DFT results

When cubic BaOsO₃ (under 12 GPa pressure) is calculated with BEEF-vdW, the lowest q = 0 optical phonon frequency ν_opt (minus sign if imaginary) is 132.1 cm^-1.

When Au₃Ag₄ [Immm, No. 71] (uniaxially strained by +3.6% along [010], zero transverse strain) is calculated with EAM (force field), the lowest q = 0 optical phonon frequency ν_opt (minus sign if imaginary) is 27.25 cm^-1.

We ran PBEsol on ScIr₂In [P4/mmm, No. 123] and found that its lowest q = 0 optical phonon frequency ν_opt (minus sign if imaginary) is 110.1 cm^-1, its phonon-limited basal-plane resistivity at 300 K is 11.33 uOhm cm, its phonon resistivity ρ_ph parallel to c at T = 300 K is 7.488 uOhm cm, its electron-phonon coupling constant λ is 0.096 and its electronic mean free path ℓ at 300 K is 33.36 nm.

We ran r2SCAN on SnPbGe₃Si₃ [Pm, No. 6] (+0.8% equibiaxial strain in (001)) and found that its lowest q = 0 optical phonon frequency ν_opt (minus sign if imaginary) is 43.86 cm^-1.

We ran r2SCAN+D3(BJ) on ICl₃ [P1̄, No. 2] and found that its lowest q = 0 optical phonon frequency ν_opt (minus sign if imaginary) is 53.26 cm^-1.

We ran rVV10 on C₅Bi₄ [R3c, No. 161] and found that its lowest q = 0 optical phonon frequency ν_opt (minus sign if imaginary) is 33.01 cm^-1.

We ran PBEsol on chalcopyrite ZnSiAs₂ (under 1.5 GPa pressure) and found that its lowest q = 0 optical phonon frequency ν_opt (minus sign if imaginary) is 69.83 cm^-1.

We ran PET-OMat-S+D3(BJ) (machine-learned potential) on TeBr₃ [Cm, No. 8] (under 2 GPa pressure) and found that its lowest q = 0 optical phonon frequency ν_opt (minus sign if imaginary) is 38.63 cm^-1.

When NaBrF₂ [P6₃/mmc, No. 194] (-1% uniaxial strain parallel to [0001]) is calculated with PBEsol, the lowest q = 0 optical phonon frequency ν_opt (minus sign if imaginary) is -34.94 cm^-1, the mean high-frequency relative permittivity is 2.442, the mean long-wavelength refractive index is 1.563 and the linear birefringence (e-ray index minus o-ray index) is 0.257.

We ran PBEsol on Sc₄Ga₃N₇ [R3̄m, No. 166] and found that its lowest q = 0 optical phonon frequency ν_opt (minus sign if imaginary) is 77.24 cm^-1.

When rhombohedral Bi2Se3 [R-3m] (-1.2% uniaxial strain along [11-20]) is calculated with r2SCAN+D3(BJ), the lowest q = 0 optical phonon frequency ν_opt (minus sign if imaginary) is 40.13 cm^-1.

We ran r2SCAN on Sr2Bi2O7 [Imma] (-1.6% uniaxial strain along [001]) and found that its lowest q = 0 optical phonon frequency ν_opt (minus sign if imaginary) is 53.46 cm^-1.

We ran r2SCAN on ordered Ga₀.₂₅Al₀.₇₅N [Amm2, No. 38] and found that its lowest q = 0 optical phonon frequency ν_opt (minus sign if imaginary) is 178.4 cm^-1, its isotropic average of the lattice thermal conductivity tensor at 300 K is 131.5 W/m-K and its direction-averaged lattice contribution to the thermal conductivity at 300 K with every element isotopically pure is 137.4 W/m-K.

We ran HSE06 on WRuCo₂ [I4̄m2, No. 119] (remark: doubtful) and found that its lowest q = 0 optical phonon frequency ν_opt (minus sign if imaginary) is 112.9 cm^-1.

When Mn2GeSe4 [Cmmm] is calculated with r2SCAN (remark: not the ground state), the lowest q = 0 optical phonon frequency ν_opt (minus sign if imaginary) is 72.55 cm^-1.

We ran SevenNet-0+D3(BJ) (machine-learned potential) on In₂NP [P3m1, No. 156] (+0.75% equibiaxial strain in (0001)) and found that its lowest q = 0 optical phonon frequency ν_opt (minus sign if imaginary) is 23.83 cm^-1.